Formula  Space group  Theory  Computed widest gap near the Fermi level [eV]  Computed gap between filled and empty levels [eV]  Largest spin moment on one atom [μB]
TlCdCrCl6  P312  PBE0-1/3  4.747  4.747  2.909